[r2SCAN+rVV10] BaAl2TeI6 [P1, #1]: density = 3.84 g/cm³, cohesive energy (E_coh) = 3.15 eV atom⁻¹
[r²SCAN] SrPdP [P-6m2, #187]: density = 5.65 g/cm³, decomposition energy ΔE_d (compound minus competing phases) = -49 meV atom⁻¹, cohesive energy (E_coh) = 4.21 eV atom⁻¹, total DOS at the Fermi energy = 0.40 per eV per atom
[r²SCAN] SnWO4 [I41/a]: density = 7.05 g/cm³, decomposition energy ΔE_d (compound minus competing phases) = 78 meV atom⁻¹, cohesive energy (E_coh) = 5.71 eV atom⁻¹
[r²SCAN] Ru3Be [Cmcm, #63]: density = 10.79 g/cm³, cohesive energy (E_coh) = 5.73 eV atom⁻¹, total DOS at the Fermi energy = 0.673 per eV per atom
[r2SCAN+rVV10] BaZnTh2N4 [P-3m1, #164]: density = 7.94 g/cm³, decomposition energy ΔE_d (compound minus competing phases) = 60 meV atom⁻¹, cohesive energy (E_coh) = 5.80 eV atom⁻¹
[r²SCAN] CsSmHf2O6 [Pmc21, #26]: density = 8.70 g/cm³, decomposition energy ΔE_d (compound minus competing phases) = 55 meV atom⁻¹
[r2SCAN+rVV10] RbGaSi2Te6 [P1, #1]: density = 4.77 g/cm³, decomposition energy ΔE_d (compound minus competing phases) = -27 meV atom⁻¹, cohesive energy (E_coh) = 3.27 eV atom⁻¹
[r2SCAN+rVV10] Hf2BCl2 [P63/mmc]: density = 7.62 g/cm³, decomposition energy ΔE_d (compound minus competing phases) = 329 meV atom⁻¹, cohesive energy (E_coh) = 5.75 eV atom⁻¹, total DOS at the Fermi energy = 0.35 per eV per atom
[r²SCAN] Rb2Zn2O3 [Pbam, #55]: density = 4.39 g/cm³, decomposition energy ΔE_d (compound minus competing phases) = 95 meV atom⁻¹, cohesive energy (E_coh) = 3.27 eV atom⁻¹
[r2SCAN+rVV10] maricite-type AgMgVO4: density = 4.96 g/cm³, decomposition energy ΔE_d (compound minus competing phases) = 8 meV atom⁻¹, cohesive energy (E_coh) = 5.30 eV atom⁻¹
[r²SCAN] Sc3TlN [Pm-3m, #221]: density = 6.65 g/cm³, decomposition energy ΔE_d (compound minus competing phases) = -111 meV atom⁻¹, cohesive energy (E_coh) = 5.00 eV atom⁻¹, total DOS at the Fermi energy = 0.46 per eV per atom
[r2SCAN+D4] LiSi2As3 [Cc, #9]: density = 3.77 g/cm³, decomposition energy ΔE_d (compound minus competing phases) = 30 meV atom⁻¹
[r2SCAN+rVV10] TlIn3I2Br2 [P21/m]: density = 5.86 g/cm³, decomposition energy ΔE_d (compound minus competing phases) = 10 meV atom⁻¹, cohesive energy (E_coh) = 2.70 eV atom⁻¹
[r²SCAN] Re2Be [P63/mmc]: density = 16.21 g/cm³, cohesive energy (E_coh) = 6.26 eV atom⁻¹, total DOS at the Fermi energy = 0.31 per eV per atom
[r2SCAN+rVV10] Cd2SbI [R-3m, #166]: density = 6.67 g/cm³, decomposition energy ΔE_d (compound minus competing phases) = 102 meV atom⁻¹, cohesive energy (E_coh) = 1.94 eV atom⁻¹, total DOS at the Fermi energy = 0.25 per eV per atom
[r2SCAN+rVV10] ZrI2Cl [Cmcm]: density = 4.55 g/cm³, decomposition energy ΔE_d (compound minus competing phases) = 9 meV atom⁻¹, cohesive energy (E_coh) = 3.99 eV atom⁻¹, total DOS at the Fermi energy = 0.20 per eV per atom
[PBE] MgZnSn [F-43m, #216]: density = 5.13 g/cm³, decomposition energy ΔE_d (compound minus competing phases) = 16 meV atom⁻¹, cohesive energy (E_coh) = 2.03 eV atom⁻¹, total DOS at the Fermi energy = 0.24 per eV per atom
[r2SCAN+rVV10] Li5Hg2Bi [P4/mmm, #123]: density = 7.29 g/cm³, decomposition energy ΔE_d (compound minus competing phases) = 68 meV atom⁻¹, cohesive energy (E_coh) = 1.95 eV atom⁻¹, total DOS at the Fermi energy = 0.25 per eV per atom
[r²SCAN] MnPt4 [I4/m]: density = 18.35 g/cm³, decomposition energy ΔE_d (compound minus competing phases) = 68 meV atom⁻¹, cohesive energy (E_coh) = 5.54 eV atom⁻¹, total DOS at the Fermi energy = 1.09 per eV per atom
[r²SCAN] NaLiCd2Sb2 [P3m1, #156]: density = 5.48 g/cm³, decomposition energy ΔE_d (compound minus competing phases) = 31 meV atom⁻¹, cohesive energy (E_coh) = 2.08 eV atom⁻¹
[r2SCAN+rVV10] TaSeF3 [Cmc21, #36]: density = 5.66 g/cm³, decomposition energy ΔE_d (compound minus competing phases) = 146 meV atom⁻¹, cohesive energy (E_coh) = 5.34 eV atom⁻¹
[LDA] BaCu2GeAs [I4mm, #107]: density = 7.33 g/cm³, total DOS at the Fermi energy = 0.33 per eV per atom
[r²SCAN] KLaNb4O12 [Pccm, #49]: density = 4.95 g/cm³, cohesive energy (E_coh) = 6.62 eV atom⁻¹
[r²SCAN] CaPb3Te4 [Pm-3m, #221]: density = 7.07 g/cm³, decomposition energy ΔE_d (compound minus competing phases) = 5 meV atom⁻¹, cohesive energy (E_coh) = 3.30 eV atom⁻¹
[r²SCAN] AgScF6 [P21/c]: density = 3.75 g/cm³, decomposition energy ΔE_d (compound minus competing phases) = 19 meV atom⁻¹, cohesive energy (E_coh) = 4.21 eV atom⁻¹
[r²SCAN] AcNiSn [I41md]: density = 8.52 g/cm³, cohesive energy (E_coh) = 4.39 eV atom⁻¹, total DOS at the Fermi energy = 0.784 per eV per atom
[r²SCAN] Mg2IrH6 [Fm-3m, #225]: density = 5.63 g/cm³, decomposition energy ΔE_d (compound minus competing phases) = 113 meV atom⁻¹, cohesive energy (E_coh) = 3.02 eV atom⁻¹, total DOS at the Fermi energy = 0.27 per eV per atom
[PBEsol] SiP3 [Im-3m, #229]: density = 3.44 g/cm³, total DOS at the Fermi energy = 0.23 per eV per atom
[r²SCAN] NiAs-type PtSn [P63/mmc, #194]: density = 12.84 g/cm³, decomposition energy ΔE_d (compound minus competing phases) = -103 meV atom⁻¹, cohesive energy (E_coh) = 5.08 eV atom⁻¹, total DOS at the Fermi energy = 0.34 per eV per atom [measured: density = 13.18 g/cm³ (niggliite, nickeline group)]
[r²SCAN] NaMg2InS4 [Cmmm, #65]: density = 3.41 g/cm³, decomposition energy ΔE_d (compound minus competing phases) = 34 meV atom⁻¹, cohesive energy (E_coh) = 3.70 eV atom⁻¹
[r²SCAN] NaBO2 [Pnma]: density = 2.12 g/cm³, cohesive energy (E_coh) = 5.63 eV atom⁻¹ [measured: NaBO2 (hexagonal, R-3c): density = 2.464 g/cm³]
[r2SCAN+rVV10] CsAu2Tl [R-3m, #166]: density = 9.41 g/cm³, decomposition energy ΔE_d (compound minus competing phases) = 124 meV atom⁻¹, cohesive energy (E_coh) = 2.78 eV atom⁻¹, total DOS at the Fermi energy = 0.28 per eV per atom